First-principles data

CuFeSe<sub>2</sub> (No. 166), initial structure: C2/m by PET-OMat-S (machine-learned potential) -> E − E(R-3m) 0.00 meV/atom
wurtzite MgO by rigid-ion Morse (force field) -> E − E(R-3m) 81.22 meV/atom
SnGe (P63mc) by PET-OMAD-S (machine-learned potential) -> E − E(R-3m) -65.53 meV/atom
ScHO<sub>2</sub> (No. 11) by rev-vdW-DF2 -> E − E(R-3m) -21.80 meV/atom
Mg<sub>3</sub>ZnO<sub>4</sub> (No. 221) by DFT-PBEsol -> E − E(R-3m) -4.61 meV/atom
GaSb (Fm-3m) by DFT-PBEsol (remark: doubtful) -> E − E(R-3m) -124.4 meV/atom
TiS (No. 187) by DFT-r2SCAN (remark: doubtful: it includes the strain energy of another functional's geometry) -> E − E(R-3m) -158.6 meV/atom
EuGe2-type CaSi<sub>2</sub> (No. 164) by SevenNet-0 (machine-learned potential) -> E − E(R-3m) 4.47 meV/atom